Simulation summary

Compound, Space group, System, Theory, Remark, Result, measured
MgCuPI, P4/mmm, fixed MgCuPBr cell, PBE, -, average nearest-neighbor distance ⟨dNN⟩ 2.594 Å; mean I-site bond distance (CN = 6) 2.664 Å, -
ordered Ge0.5Si0.5O2, I4_1md, fixed SnSiO4 cell, PBE, -, average nearest-neighbor distance ⟨dNN⟩ 1.868 Å; mean Ge-site bond distance (CN = 6) 1.995 Å, -
cubic CdZrO3, -, fixed CaZrO3 cell, r2SCAN, -, average nearest-neighbor distance ⟨dNN⟩ 2.226 Å; mean Cd-site bond distance (CN = 12) 2.908 Å, -
WMoO6, Cmcm, -4.5% biaxial strain in the (001) plane, PBEsol, doubtful, shortest Mo nearest-neighbour distance 1.707 Å, -
Ga4TeSe3, P3m1, "+2.25% uniaxial strain along [11-20], other dimensions held", rVV10, -, lowest optical-branch frequency at the BZ center (negative for an imaginary mode) 15.62 cm-1, -
NaMnP, P4/nmm, (100) plane strained biaxially by -1%, PBEsol, -, c 6.955 Å; crystallographic density Dx 3.786 g cm⁻³; average nearest-neighbor distance ⟨dNN⟩ 2.465 Å; shortest Na nearest-neighbour distance 2.872 Å; d_max from Na to its first coordination shell 3.294 Å; (100) out-of-plane strain 0.945 %, "unstrained NaMnP (Cu2Sb type, P4/nmm): density 3.13 g/cm³ (measured density)"
4H-SiC, -, initialized in form 1 of P63mc, TPSS, doubtful: it includes the strain energy of another functional's geometry, ΔHf -0.37 eV atom⁻¹, formation enthalpy -66.6 kJ/mol (4H)
ordered Zr0.25Ti0.75Si, Pm, (001) plane strained biaxially by +0.75%, PBEsol, -, V/N 15.4 Å^3/atom, -